Simulation summary

Formula & Space group & System & Theory & Remark & Result \\
\hline
LaFe2Si2 & I4/mmm & - & BLYP & - & cell volume per atom 17.3 Å³ per atom \\
PbCd5Se6 & C2/m & on the lattice of PbSn5Se6 & hybrid DFT (HSE06) & doubtful: a control may not isolate what it is meant to, or may not be quite as described & theoretical direct band gap 1.819 eV \\